Simulation summary

| formula | system | theory | remark | result |
|---|---|---|---|---|
| elementary step CHNH* → HCN* + H* at the Si/Ti-terminated (0001) surface of Ti5Si3 | - | rev-vdW-DF2 | this method missed its lab check; the program warned about an electronic state | reaction barrier measured from the adsorbed reactant 0.75 eV |
| decomposition of adsorbed Al(C2H5)Cl2 to adsorbed AlCl2 and adsorbed C2H5 on Al/Rh-terminated RhAl(110) | - | rev-vdW-DF2 | this method missed its lab check | reaction barrier measured from the adsorbed reactant 0.34 eV; E_a,app (from the gas-phase reactant) -1.60 eV |
| splitting of adsorbed C2 into 2 adsorbed carbon atoms on the (100) face of TiN terminated by nitrogen and titanium | - | RPBE//rev-vdW-DF2 | - | reaction barrier measured from the adsorbed reactant 1.84 eV |
| reaction Ru(EtCp)2* → Ru(EtCp)* + (EtCp)* on Ru(0001) precovered with 10.1 H per nm² | slab area 1.59 × 10⁻¹⁴ cm² per cell | optB88-vdW//rev-vdW-DF2 | the same calculation in rev-vdW-DF2 missed its lab check on clean surfaces' barriers; the search may have missed a lower arrangement of the layer; DFT didn't follow the whole path | reaction barrier measured from the adsorbed reactant 1.53 eV |
| OH* → H* + O* on Mo(111) | - | r2SCAN+rVV10//rev-vdW-DF2 | the same calculation in rev-vdW-DF2 missed its lab check | reaction barrier measured from the adsorbed reactant 0.98 eV |
| the reaction Ta(CH3)I4* → TaI4* + CH3* on Al-terminated Al3Ta(110) | - | RPBE//rev-vdW-DF2 | - | reaction barrier measured from the adsorbed reactant 0.36 eV |
| SiClN(CH3)2* → N(CH3)2* + SiCl* on Si-terminated IrSi(011) (b < a < c) | - | rev-vdW-DF2 | this method missed its lab check | reaction barrier measured from the adsorbed reactant 0.74 eV |
| reaction OH* → H* + O* on Ni/Si-terminated NiSi(010) (axes b < a < c) | - | RPBE//rev-vdW-DF2 | - | reaction barrier measured from the adsorbed reactant 1.15 eV |
| reaction Si(CH3)2(OCH(CH2N(CH3)2)(CH3))* → dmap* + Si(CH3)2* on Cu(111) | dmap: 1-dimethylamino-2-propoxide | r2SCAN+rVV10//rev-vdW-DF2 | the same calculation in rev-vdW-DF2 missed its lab check | reaction barrier measured from the adsorbed reactant 1.13 eV |
| reaction Ti(CH3CH(CH3)O)3(CH3C(CH3)O)* → Ti(CH3CH(CH3)O)3* + CH3C(CH3)O* on Al-terminated γ-TiAl(110) | - | RPBE//rev-vdW-DF2 | the barrier may be too low, as DFT didn't follow the whole path | reaction barrier measured from the adsorbed reactant 0.93 eV |
| cyclopentadiene dehydrogenation (CpH* → (Cp)* + H*) on Si-terminated TaSi2(10-12) | - | optB88-vdW//rev-vdW-DF2 | the same calculation in rev-vdW-DF2 missed its lab check; a much lower path may exist | reaction barrier measured from the adsorbed reactant 1.13 eV; E_a,app (from the gas-phase reactant) -0.11 eV |
| OSiO(a) → SiO(a) + O(a) on the Si-terminated (112) face of the tetragonal polymorph of MoSi2 | - | rev-vdW-DF2 | this method missed its lab check; the surface itself rearranges | reaction barrier measured from the adsorbed reactant 1.10 eV |
| decomposition of adsorbed Al(CH3CH(CH2)CH3)Cl to surface-bound Al(CH3CH(CH2)CH3) and an adsorbed chlorine atom on the Al/Sc-terminated (111) surface of Al3Sc | - | rev-vdW-DF2 | this method missed its lab check | reaction barrier measured from the adsorbed reactant 0.19 eV |
| BO* → B* + O* on Rh(211) | - | RPBE//rev-vdW-DF2 | - | reaction barrier measured from the adsorbed reactant 1.71 eV |
| the reaction NbH3(Cp)* → NbH3* + (Cp)* on Si-terminated NbSi2(10-12) | - | rev-vdW-DF2 | this method missed its lab check; the surface itself rearranges; only an estimate, as no saddle converged | reaction barrier measured from the adsorbed reactant 3.03 eV |
| reaction Ta(N(CH3)2)(NH)* → Ta(N(CH3)2)N* + H* on N-terminated ε-TaN(10-11) | - | rev-vdW-DF2 | this method missed its lab check | reaction barrier measured from the adsorbed reactant 0.70 eV |
| cyclo[CCHCHCHCH]* → CHCHCHCHC* on Si-terminated PtSi(011) (b < a < c) | - | rev-vdW-DF2 | this method missed its lab check | reaction barrier measured from the adsorbed reactant 2.10 eV |
| surface reaction AlH(ads) → Al(ads) + H(ads) on Al/Ni-terminated NiAl(110) | - | rev-vdW-DF2 | this method missed its lab check | reaction barrier measured from the adsorbed reactant 0.59 eV |
| the reaction Al(iPr-amd)I* → AlI* + iPr-amd* on Al-terminated θ-CuAl2(001) | iPr-amd: N,N'-diisopropylacetamidinate | rev-vdW-DF2 | this method missed its lab check | reaction barrier measured from the adsorbed reactant 0.52 eV |
| elementary step Hf(NH)Br2* → Hf(NH)Br* + Br* at the Hf/N-terminated (100) surface of HfN | - | r2SCAN+rVV10//rev-vdW-DF2 | the same calculation in rev-vdW-DF2 missed its lab check; the program warned about an electronic state | reaction barrier measured from the adsorbed reactant 0.34 eV |
| COOH* -> CO2* + H* on δ-Ni2Si(100) with Ni termination, in the b < a < c setting | - | r2SCAN+rVV10//rev-vdW-DF2 | the same calculation in rev-vdW-DF2 missed its lab check | reaction barrier measured from the adsorbed reactant 1.23 eV |
| *RuH(PF3)2 → *RuH(PF3) + *PF3 on the Al-terminated (100) facet of RuAl | - | RPBE//rev-vdW-DF2 | only an estimate, as no saddle converged | reaction barrier measured from the adsorbed reactant 2.02 eV |
| Rh(CH2CCH2)(CO)2 dissociation into Rh(CO)2 and CH2CCH2 on the Si-terminated (011) surface of MnP-type RhSi (lattice axes b < a < c) | - | r2SCAN+rVV10//rev-vdW-DF2 | the same calculation in rev-vdW-DF2 missed its lab check | reaction barrier measured from the adsorbed reactant 1.04 eV |
| CH2CO(ads) → CH2(ads) + CO(ads) on Ir(111) | - | rev-vdW-DF2 | this method missed its lab check | reaction barrier measured from the adsorbed reactant 0.50 eV; E_a,app (from the gas-phase reactant) -1.35 eV |